According to r2SCAN+rVV10, amorphous Al93Si7 oxide (remark: a learned potential made the glass) has an average Born effective charge of Al of 2.80 e, an average Born effective charge of O of -1.84 e and an average Born effective charge of Si of 3.18 e. At the r2SCAN+rVV10 level, amorphous La82Zr18 oxide (remark: a learned potential made the glass; this method failed its lab check; its conductivities tend to be low) shows a κAF at 100 K of 0.439 W/m·K, a κAF at 150 K of 0.576 W/m·K, a κAF at 200 K of 0.664 W/m·K, a κAF at 250 K of 0.719 W/m·K, a κAF at 400 K of 0.798 W/m·K and a κAF at 500 K of 0.819 W/m·K.